Crystal & Space group & Case & Theory & Remark & Result & expt. \\
\hline
PbSi3 & #115 & using the SnSi3 cell parameters & SCAN & - & density of states within about 0.2 eV of the Fermi energy 0.040 states/eV per atom & - \\
RuO2 (ruthenium oxide) & #136 & +5.4% shear, axes [110] and [001] & revTPSS & - & computed band-gap energy 0.00 eV & unstrained RuO2 (rutile, P42/mnm): band gap = 0 eV (metallic, no gap) \\
Ga4Se3STe2 & #8 & - & DFT (r2SCAN) & - & E_form -0.64 eV per atom & - \\
Ga3Al5As4P4 & #160 & - & r2SCAN-L & doubtful: it includes the strain energy of another functional's geometry & E_form -0.59 eV per atom & - \\
MoWRh4Cu2 & #65 & - & DFT (r2SCAN) & - & crystal density 12.48 g/cm³; ⟨dNN⟩ 2.654 angstrom; unit cell dimension a 5.479 angstrom; cell length b 7.259 angstrom; lattice constant c 5.479 angstrom; mean W–neighbor distance (12 nearest neighbors) 2.682 angstrom & - \\
NaAgAl2S4 & #82 & - & r2SCAN+rVV10 & - & mean atomic volume 21.6 A^3/atom & - \\
cinnabar-type mercuric selenide & - & (11-20) biaxial strain, ε = -1.5% & MACE-MPA-0+D3(BJ) (machine-learned potential) & - & min. optical phonon freq. at Γ (imag. as negative) 28.56 1/cm & - \\
La2GaAl2Ge & P-6m2 & - & SevenNet-0 (machine-learned potential) & - & min. optical phonon freq. at Γ (imag. as negative) 54.24 1/cm & - \\
InBiS3 & #62 & - & DFT (PBEsol) & - & electron effective mass 0.35 mₑ & - \\
ordered Ga0.5Al0.5N & #115 & at 7.5 GPa & hybrid DFT (HSE06) & - & computed minimum vertical band gap 4.347 eV & - \\
V2Fe3Al & #123 & - & r2SCAN+rVV10 & - & E_form -0.14 eV per atom & - \\
ordered Hf0.5Zr0.5O2 & #11 & - & DFT (PBEsol) & - & average nearest-neighbor distance at the 5-coordinate Zr site 2.035 angstrom & - \\
LaAuSe2 & #12 & -3% (001) biaxial strain, out-of-plane dimension fixed & M05-2X & - & computed minimum vertical band gap 4.419 eV & - \\
BaTa2O6 (barium metatantalate) & #162 & - & HSE12s & - & computed minimum vertical band gap 6.434 eV & BaTa2O6 (tetragonal, P4/mbm): band gap = 3.8 eV \\
t-selenium & - & uniaxial strain ∥ [1-100]: -0.75% & HSE06+D3 & - & unit cell dimension a 4.551 angstrom; lattice constant c 4.904 angstrom; crystal density 4.449 g/cm³; ⟨dNN⟩ 2.349 angstrom; minimum first-shell distance around Se 2.349 angstrom; maximum distance from Se to its first-shell neighbors 2.350 angstrom & unstrained Se (metallic, P3121): density = 4.79 g/cm³ (298 K); unstrained Se (γ, hexagonal, P3121): a = 4.36 Å \\
C40 vanadium disilicide & - & - & DFT (r2SCAN) & - & phonon-limited basal-plane resistivity at room temperature 68.85 μΩ-cm; phonon-limited electrical resistivity ρc at room temperature 32.98 μΩ-cm; electron-phonon mass enhancement parameter λ 0.404; mean free path le of conduction electrons at room temperature 4.317 nm & resistivity = 59.6 μΩ cm (CrSi2 type, single crystal, in the basal plane, 298 K), resistivity = 34.13 μΩ cm (single crystal, along c, 293 K) \\